{"formula": "amorphous oxide with a metal composition of In:Ga:Zn = 1:1:4", "case": "O atom (neighbours Zn at 1.91 Å (which has 4 O), Zn at 1.96 Å (4 O), In at 2.03 Å (2 O); 3.4 Å from the defect) at an O vacancy holding one H (charge 0; as H on metal; the missing O was bonded to 1 In and 2 Zn; nearest metals Zn at 1.8 Å, Zn at 1.9 Å, In at 2.5 Å, Zn at 2.8 Å and In at 3.0 Å)", "xc": "LAK on r2SCAN geometries", "remark": "a learned potential made the glass; this form is never the stable one in HSE06", "integrated s spin density within the atom's PAW sphere [electrons]": 0.005, "l = 1 projected spin population in the atom's PAW augmentation sphere [electrons]": 0.101}
{"formula": "thermal (plasma-free) ALD of Ir on Ir(211), Ir(CH2CHCH2)(CO)3 + HCOOH chemistry", "case": "doses: 10 Pa for 2 s then 100 Pa for 10 s, with 5 s purges", "xc": "a mean-field microkinetic model on r2SCAN+rVV10//rev-vdW-DF2 (worse than guessing on published processes)", "remark": "this model missed its lab check; every site acts as a step edge in the model; the precursor already loosens a ligand as it lands; the model has no sink for the precursor's carbon, so any that stays limits growth; no growth of Ir, with solid C favoured; that may be false, as this functional puts deposition too far uphill; a gap in growth may be false, as a full layer can jam in the model", "net Ir deposition per ALD cycle at 200 °C [atoms/nm²]": 0.011}
{"formula": "Al(N(CH3)2)(dmap) adsorbed on Al/Cu-terminated η2-CuAl(001) (axes b < c < a)", "case": "dmap: 1-dimethylamino-2-propoxide", "xc": "optB88-vdW//rev-vdW-DF2", "remark": "the same calculation in rev-vdW-DF2 missed its lab check", "reaction energy of formation from solid aluminum and the gases CH4, H2O, NH3 and H2 [eV]": 1.92}
{"formula": "Ga-doped polar orthorhombic ZrO2 (Pca2₁) with Ga on 6.25% of cation sites and charge-compensating vacancies on 1.56% of O sites", "case": "film constrained in plane to the (111) net of the polar phase, biaxially strained by +2%, own lowest-energy orientation, alloy modeled by one Zr30Ga2O63 SQS", "xc": "r2SCAN+rVV10", "average effective coordination number of Ga": 5.0, "average length of bonds to Ga [Å]": 1.970, "average effective coordination number of Zr": 6.4, "average length of bonds to Zr [Å]": 2.142, "average effective coordination number of O": 3.2, "average length of bonds to O [Å]": 2.132}
{"formula": "the reaction Si2Cl6* → SiCl2SiCl3* + Cl* on Si-terminated tetragonal MoSi2(112) precovered with 1.8 C6H6 per nm²", "case": "1.65 nm² cell", "xc": "rev-vdW-DF2", "remark": "this method missed its lab check on clean surfaces' barriers", "intrinsic activation energy of the surface step, from the adsorbed reactant [eV]": 0.63, "Ea,app (from the gas-phase reactant) [eV]": -0.11}
{"formula": "tantalum disilicide", "sg": "P6_222", "case": "interstitial C (C_i), ground-state configuration, C adjacent to 2 Si and 1 Ta, for CH4 reacting to give dissolved C and free H2", "xc": "r2SCAN+rVV10 on rescaled r2SCAN geometries", "remark": "not checked against measurements", "E_sol (no ZPE) [eV]": 4.72, "solution energy E_sol with r²SCAN ZPE [eV]": 4.19}
{"formula": "amorphous SiO2 with an OH coverage of 4.1 nm⁻²", "case": "etch step (*O)SiF3 + HF(g) + NH3(g) → *OH + NH3(g) + SiF4(g) (HF breaking the last Si-O back bond, with NH3 as the proton's relay; once the site has reacted with 1 HF), initial bond lengths at one Si site: Si–F 1.56, 1.57, 1.57 Å, Si–O 1.59 Å, cell area 1.45 nm²", "xc": "ωB97M-V//r2SCAN+rVV10 with a CCSD(T) cluster correction", "remark": "r2SCAN+rVV10 missed its lab check on barriers; a barrierless path may exist; a better way to the gas may need less; a higher saddle may lie on the way; one patch of a glass that a learned potential made; one site of one small amorphous model; the saddle covers only a later part of the step; the surface is metastable, as it has a lower form", "max_(i<j) (Ej − Ei) along the reaction path, including desorption [eV]": 1.43}
{"formula": "nitrogen substituting for oxygen near the interface of amorphous HfO2 on amorphous InGa3Zn2O8", "case": "interface 1, depth 5.5 Å into a-HfO2, 4 hafnium neighbors", "xc": "HSE06", "remark": "one site in one model; includes a wider rearrangement of the stack; not converged with the cell's size; this method missed its lab check", "optical (vertical) transition level ε_opt(+5→+4) with respect to the valence band maximum of amorphous InGa3Zn2O8 [eV]": 3.59, "energy gained by relaxing the defect in charge state +4 from the geometry of charge state +5 [eV]": 1.54, "optical (vertical) transition level ε_opt(+4→+5) with respect to the valence band maximum of amorphous InGa3Zn2O8 [eV]": 0.65, "energy gained by relaxing the defect in charge state +5 from the geometry of charge state +4 [eV]": 1.39, "configuration-coordinate difference ΔQ between the +5 and +4 charge states [amu^½ Å]": 4.7}
{"formula": "near-interfacial V_O defect with one N atom added, a-HfO2 on a-SiO2", "case": "d_int = 1.2 Å (in a-HfO2, from interface #1)", "xc": "HSE06", "remark": "one site in one model; this method missed its lab check", "isotropic N-14 hyperfine coupling constant of the atom with the largest spin density, charge state +3 [MHz]": 17.2}
{"formula": "aqueous cleavage of the Si-O bond of Si(OH)2-O in the ring Si(OH)2O(SiH2O)4 (a cluster model of SiO2) by HO2⁻ (keeping its O-O bond)", "case": "3 extra explicit H2O, [etchant] = 1 M, associative pathway", "xc": "ωB97M-V/C-PCM//B3LYP-D4", "remark": "this method missed its lab check; the change with temperature is unreliable", "log10 of the Eyring rate constant per bond (s⁻¹) at 80 °C and 1 M etchant": 4.7}
{"formula": "the reactant complex of the gas-phase ligand exchange Ir(CH3)F5 + Al(CH3)3 → Ir(CH3)2F4 + Al(CH3)2F", "case": "quartet", "xc": "ωB97X-D3(BJ)", "Al–F distance (bond formed in the reaction) [Å]": 1.73, "Al–F Mayer BO (bond made in the reaction)": 0.77}
{"formula": "amorphous-phase SrTiO3", "case": "reaction Ti-O + NH3 → Ti-NH2 + H-O of one molecule with one Ti-O bond, at one 1.98 Å bond picked for a low transition state and for a low product, with the attacked Ti bonded to 5 O, and the leaving O to 3 Ti and 1 Sr at angles of 96°, 107° and 156° to the bond", "xc": "r2SCAN+rVV10", "remark": "a learned potential made the glass; other bonds change too; the attacked bond doesn't fully break", "ZPE correction to the TS energy (relative to the gas-phase molecule and the empty glass) [eV]": 0.00, "zero-point contribution to the energy of reaction (referenced to the isolated molecule and pristine glass) [eV]": 0.11}
{"formula": "amorphous In-Zn-O with In:Zn = 1:3", "case": "O atom (of those within 4 Å) whose 1s level changes most at an O vacancy (charge +2)", "xc": "HSE06 on r2SCAN geometries", "remark": "such values missed their lab check; a learned potential made the glass; some sites include a lasting rearrangement of the glass", "mean magnitude of the ¹⁷O quadrupolar coupling constant C_Q over 34 sites [MHz]": 2.83, "unsigned ¹⁷O QCC (C_Q), min. over 34 sites [MHz]": 1.34, "¹⁷O NMR quadrupolar coupling magnitude abs(C_Q), highest of 34 sites [MHz]": 5.22, "1σ spread in the magnitude of C_Q(¹⁷O) across 34 sites [MHz]": 0.83, "mean abs(C_Q) of ¹⁷O bonded to 2 In and 2 Zn (8 sites) [MHz]": 2.81, "mean abs(C_Q) of ¹⁷O bonded to 1 In and 3 Zn (14 sites) [MHz]": 2.48}
{"formula": "amorphous InGaZnO4", "case": "O atom (bonded to 1 In, 1 Ga and 1 Zn; 3.08 Å from the defect) at an O vacancy with one H 4.2 Å away (charge -1; as H on metal; the missing O was bonded to 2 In, 1 Ga and 1 Zn; the metals nearest to the vacant site are In at 1.6 Å, In at 2.0 Å, Zn at 2.2 Å, Ga at 3.3 Å and Ga at 3.4 Å)", "xc": "r2SCAN", "remark": "such values missed their lab check; a learned potential made the glass; metals trap two of the electrons, and in HSE06 such forms are almost never as stable as charge +1", "¹⁷O C_Q [MHz]": 4.74, "EFG asymmetry parameter η": 0.35}
{"formula": "gaseous Zr(SiH3)(NMe2)3", "case": "name: tris(dimethylamido)(silyl)zirconium", "xc": "G0W0@ωB97X-D3(BJ)//ωB97X-D3(BJ)", "remark": "not checked against measurements", "electron binding energy of occupied level 1, numbered downward from the highest with degenerate levels taken together [eV]": 8.1, "electron binding energy of occupied level 2, numbered downward from the highest with degenerate levels taken together [eV]": 8.5, "electron binding energy of occupied level 3, numbered downward from the highest with degenerate levels taken together [eV]": 8.6, "electron binding energy of occupied level 4, numbered downward from the highest with degenerate levels taken together [eV]": 11.1, "electron binding energy of occupied level 5, numbered downward from the highest with degenerate levels taken together [eV]": 11.2, "electron binding energy of occupied level 6, numbered downward from the highest with degenerate levels taken together [eV]": 13.2}
{"formula": "Hf0.5Zr0.5O2 (orthorhombic) between TiN(111) contacts", "case": "O atom (bonded to 2 Hf at 2.06 to 2.11 Å and 1 Zr at 2.07 Å; 2.4 Å from the defect's centre; 3.6 Å into the orthorhombic Hf0.5Zr0.5O2 from the electrode's outer plane that the polarization points away from) at F on O's site (1.4 Å outside the electrode's outer plane that the polarization points away from) in a stack", "xc": "LAK ΔSCF on r2SCAN geometries", "remark": "atoms' shifts narrowly missed their lab check; one small model of the interface; atoms move off their sites; the stack's own moments are left out; the shift's zero is unsure by a few tenths of an eV", "O 1s core-level binding-energy shift relative to the mean line 3 to 5.5 Å from the metal in the defect-free orthorhombic Hf0.5Zr0.5O2 [eV]": -0.36}
{"formula": "baddeleyite-type hafnium dioxide", "case": "vanadium substituting for Hf, charge -2, spin 3/2, about C1 symmetry, nucleus: V with 6 O at 2.04 to 2.29 Å, part of the defect and with the most spin", "xc": "PBEsol on HSE06 geometries", "remark": "transition-metal guests' couplings missed their lab check; the orbital term is left out, and may be large", "isotropic ⁵¹V hyperfine coupling constant [MHz]": -120, "⁵¹V anisotropic hyperfine coupling constant b (A∥ = A_iso + 2b) [MHz]": 5.48}
{"formula": "GaAlAs2 (P-4m2) with Cd on 3.12% of the Al sites (3.4×10²⁰ cm⁻³)", "case": "ordered alloy, periodic array of neutral dopants, at the undoped r2SCAN lattice, no spin-orbit coupling", "xc": "TASK on r2SCAN geometries", "remark": "not checked against measurements", "EV − EF (undoped host with the same number of holes in jellium) [eV]": 0.126}
{"formula": "reaction of the SiGe model cluster GeH2(OH)-SiH3 with OH⁻ and N(CH3)4⁺ in water that breaks the Ge–Si bond", "case": "alternative to the most favorable pathway found, direct with no intermediate adduct, 3 additional explicit H₂O, 1 M preformed etchant complex", "xc": "r2SCAN-D4/SMD//B3LYP-D4", "remark": "this method missed its lab check; ωB97M-V's barriers for Ge and SiGe are far above those from measured etch rates", "free energy of activation ΔG_act (25 °C, max. rise from reactants or any prior minimum) [kJ mol⁻¹]": 91.7}
{"formula": "elemental silicon-I", "case": "Mn–Ga defect pair (Mn_i–Ga_Si), charge +1, spin 5/2, about C3v symmetry, nucleus: Si with 4 Si at 2.34 to 2.42 Å and 1 Mn at 2.52 Å, 2.52 Å from the atom with the most spin, mean of 3 alike", "xc": "r2SCAN on HSE06 geometries", "site spin magnetisation (Voronoi-cell integration) [electrons]": 0.060}
{"formula": "HCOOH adsorbed on Rh(111) already carrying 9.9 F adatoms per square nanometre", "case": "cell cross-section 1.01 nm^2", "xc": "RPBE//rev-vdW-DF2", "remark": "the same calculation in rev-vdW-DF2 missed its lab check on clean surfaces", "Ead (negative = bound) [eV]": -0.57}
{"formula": "adsorbate-free Ta(110)", "case": "C atom (in C6H14NSi; bonded to 3 H and C; one of 4 alike) of reacted SiH3(NiPr2) (split into C6H14NSi (on Ta) and 3 × H (on Ta)), areal coverage of 0.81 per square nanometer", "xc": "RPBE ΔSCF on r2SCAN+rVV10 geometries", "remark": "its lab check passed, but had no case like this; other products may be lower; the hole is probably overscreened in this small cell; a charge-transfer final state, so the main line may lie higher", "EB(C 1s) (EF = 0, calibrated to one experimental line) [eV]": 284.73}
{"formula": "the reaction Ni(tmeda)* → Ni* + tmeda* on Al-terminated Ni2Al3(10-11)", "case": "tmeda: tetramethylethylenediamine", "xc": "rev-vdW-DF2", "remark": "this method missed its lab check; the surface itself rearranges", "intrinsic activation energy of the surface step, from the adsorbed reactant [eV]": 1.31}
{"formula": "4H-SiC", "sg": "P63mc", "case": "S on C's site next to interstitial N, on the hexagonal site of C, net spin 0 μB at charge +1 and 1 μB at charge 0, in a metastable form at charge 0", "xc": "DD-r2SCAN + one-dimensional multiphonon theory with HSE06 coupling", "remark": "one charge is never the lowest (negative U); from an extrapolated curve; near or past the s-wave limit, so it only shows fast capture; such values missed their lab check badly, and real capture can be far faster", "σn (direct multiphonon, 300 K, q = +1) [cm²]": 7.2e-13}
{"formula": "gaseous IrCp(N2)", "case": "name: (cyclopentadienyl)(dinitrogen)iridium", "xc": "binary-encounter-Bethe (BEB) theory on G0W0 levels//ωB97X-D3(BJ)", "remark": "not checked against measurements", "electron-impact ionization rate constant (Maxwellian EEDF, Te = 2 eV) [m³/s]": 1.9e-15, "electron-impact ionization rate constant (Maxwellian EEDF, Te = 3 eV) [m³/s]": 9.9e-15, "electron-impact ionization rate constant (Maxwellian EEDF, Te = 5 eV) [m³/s]": 4.6e-14, "electron-impact ionization rate constant (Maxwellian EEDF, Te = 10 eV) [m³/s]": 1.9e-13}
{"formula": "amorphous Ga-Zn oxide (Ga:Zn = 1:1)", "case": "O atom (neighbours Ga at 1.86 Å (which has 4 O), Ga at 1.88 Å (4 O), Ga at 1.99 Å (5 O)), defect-free, quenched sample 6, 1 eV broadening, energy scale calibrated to ZnO's measured peak", "xc": "r2SCAN with half a core hole", "remark": "not checked against measurements; a learned potential made the glass", "X-ray absorption cross section at the single peak of the oxygen K edge [Mb]": 1.51}
{"formula": "monoclinic ZrO2", "sg": "P21/c", "case": "Ni on Zr's site, charge +1, spin 1/2, about C1 symmetry, nucleus: Zr with 7 O at 2.04 to 2.26 Å, 4.23 Å from the atom with the most spin", "xc": "r2SCAN on HSE06 geometries", "remark": "a lower, rearranged state exists", "site spin magnetisation (Voronoi-cell integration) [electrons]": 0.000}
{"formula": "2H-tungsten(IV) selenide", "case": "H–Cl defect pair (H_i–Cl_Se), 2H polytype, at the measured lattice, charge -1, Cs symmetry, local vibrational mode: the highest of 3", "xc": "HSE06", "harmonic vibrational wavenumber [cm-1]": 1357}
{"formula": "fluorinated β-phase Ga2O3(010) with 11.6 F per square nanometre", "case": "ligand transfer F* + AlCl(CH3)2 → Cl* + AlF(CH3)2, which hands Cl to a top Ga atom (originally bonded to 3 F and 2 O), 1.37 nm^2 surface supercell", "xc": "ωB97M-V//r2SCAN+rVV10", "remark": "not checked against measurements; the ligand ends on another atom; the surface is metastable, as it has a lower form", "ΔEr from isolated reactants to desorbed products [eV]": -0.59, "reaction energy of the product desorption step [eV]": 1.64}
{"formula": "reaction MoO2(acac)2* + H* → MoO2(acac)* + Hacac* on Mo(111)", "case": "Hacac: acetylacetone (enol), acac: acetylacetonate", "xc": "RPBE//rev-vdW-DF2", "remark": "this method puts whole depositions too far uphill", "ΔE_rxn (species adsorbed separately) [eV]": 0.09}
{"formula": "Pd-doped Cu(100) (one substitutional dopant, site 5.4 Å below the surface)", "xc": "BEEF-vdW on rescaled rev-vdW-DF2 geometries", "remark": "the same calculation in rev-vdW-DF2 missed its lab check on pure metals", "substitution energy of Pd for Cu relative to bulk Pd and bulk Cu [eV]": -0.41}
{"formula": "TiN(111) with a full NH adlayer extending the nitrogen sublattice", "case": "C atom (in C4H12NSi; bonded to 3 H and C; one of 2 alike) of the adsorbed product of the step N-H* + SiH2(NEt2)2 → N-SiH2(NEt2)* + HNEt2, areal coverage of 1.08 per square nanometer", "xc": "RPBE ΔSCF on r2SCAN+rVV10 geometries", "remark": "its lab check passed, but had no case like this; an idealized termination; the product may have lower forms; the hole is probably overscreened in this small cell; a charge-transfer final state, so the main line may lie higher", "EB(C 1s) (EF = 0, calibrated to one experimental line) [eV]": 286.19}